Calculated properties

W2NiB2 (Immm) / PBEsol / bulk modulus K: 349 GPa
Ti4Si3GeS4 (I-42m) / PBEsol / bulk modulus K: 142 GPa